{"formula": "Pt5 Sc1 Sn5 Zr4", "sg": "R3m, No. 160", "xc": "r²SCAN", "real permittivity ε′ at 633 nm": 25, "imaginary dielectric function ε2(633 nm)": 2.5}
{"formula": "Pt2 Si2 Th1", "sg": "P4/nmm, No. 129", "xc": "r²SCAN", "B0 [GPa]": 181}
{"formula": "Ba1 Co4 Lu1 O7", "sg": "Pna2₁, No. 33", "xc": "HSE", "calculated band-gap energy [eV]": 1.95}
{"formula": "Br2 Cs2 I4 V1", "sg": "P1̄, No. 2", "xc": "HSE", "size of the largest magnetic moment inside any vanadium atomic sphere [μ_B]": 1.10}
{"formula": "Ba2 Pt2 Sn1", "sg": "C2/c, No. 15", "xc": "r²SCAN", "free-carrier plasma energy without interband screening [eV]": 2.50, "smallest principal value of unscreened ħω_p [eV]": 2.06, "lowest plasmon excitation energy [eV]": 10.79, "absorptance averaged over the solar spectrum in the opaque limit [%]": 50, "VLT (10 nm film) [%]": 30, "spectral width of the hyperbolic regime [eV]": 0.00}
{"formula": "Co2 Ga1 In1 Mn2 Ni2", "sg": "P4̄m2, No. 115", "xc": "r²SCAN", "DOS(EF) [per eV per atom]": 0.29}
{"formula": "ErPt2", "sg": "Fd-3m", "xc": "r²SCAN", "second-order elastic constant C11 [GPa]": 266, "second-order elastic constant C12 [GPa]": 145, "second-order elastic constant C44 [GPa]": 100}
{"formula": "Ru5 Sc2 Si2 Zr1", "sg": "P4/mbm, No. 127", "xc": "r²SCAN", "interband part of Im ε(ω) at a photon energy of 0.5 eV": 34, "interband part of Im ε(ω) at a photon energy of 0.75 eV": 24, "interband part of Im ε(ω) at a photon energy of 1 eV": 17, "interband part of Im ε(ω) at a photon energy of 1.25 eV": 13, "interband part of Im ε(ω) at a photon energy of 1.5 eV": 13, "interband part of Im ε(ω) at a photon energy of 2 eV": 18}
{"formula": "F8 Fr3 Te1", "sg": "I4̄2m, No. 121", "xc": "r²SCAN", "in-plane (ab) hole effective mass [m_0]": 9.8, "m*h,∥c [m_0]": 11}
{"formula": "Pd5Au2Bi", "sg": "I4/mmm", "xc": "r²SCAN", "interband part of Im ε(ω) at a photon energy of 0.5 eV": 64, "interband part of Im ε(ω) at a photon energy of 0.75 eV": 52, "interband part of Im ε(ω) at a photon energy of 1 eV": 52, "interband part of Im ε(ω) at a photon energy of 1.25 eV": 44, "interband part of Im ε(ω) at a photon energy of 1.5 eV": 35, "interband part of Im ε(ω) at a photon energy of 2 eV": 23}
{"formula": "KZnAs", "sg": "P63/mmc", "xc": "r2SCAN+rVV10", "energy separation between the two highest valence bands [eV]": 0.00}
{"formula": "La1 Mg9 Pd2", "sg": "I4₁/amd, No. 141", "xc": "r²SCAN", "CIELAB lightness": 86, "a* (CIELAB colour)": 1, "CIELAB b*": 8, "metric chroma C*ab": 9}